{"formula": "Sr3S2I2", "sg": "C2/m", "xc": "r2SCAN+rVV10", "hole effective mass at 2° from the a* axis [m_e]": 0.98, "effective mass of holes in the b direction [m_e]": 1.5, "hole effective mass at 2 degrees from the crystallographic c direction [m_e]": 3.7}
{"formula": "BaClSe", "sg": "Immm, no. 71", "xc": "r2SCAN+rVV10", "energy above the convex hull [meV atom⁻¹]": 26, "cohesion energy [eV/atom]": 4.39, "D_calc [g/cm3]": 4.18}
{"formula": "Cs3InV2Cl9", "sg": "C2/m", "xc": "r2SCAN+U+rVV10", "first-neighbor distance r(V–Cl) [Å]": 2.38, "first-neighbor distance r(In–Cl) [Å]": 2.91, "first-neighbor distance r(Cs–Cl) [Å]": 3.58}
{"formula": "V2FeCo", "sg": "P4/mmm", "xc": "DFT (r2SCAN)", "imaginary part of the interband dielectric function at 0.5 eV": 68, "imaginary part of the interband dielectric function at 0.75 eV": 39, "imaginary part of the interband dielectric function at 1 eV": 33, "imaginary part of the interband dielectric function at 1.25 eV": 37, "imaginary part of the interband dielectric function at 1.5 eV": 31, "imaginary part of the interband dielectric function at 2 eV": 25}